Calculated properties

PET-OMat-S (machine-learned potential) predicts that Ti2Co2Cu [P4/mbm] (remark: without LO-TO splitting) has a highest optical phonon frequency at Γ of 295 cm-1.

DFT (PBEsol) gives Hf4InC2Sb [P-6m2] (remark: without LO-TO splitting) a highest optical phonon frequency at Γ of 599 cm-1.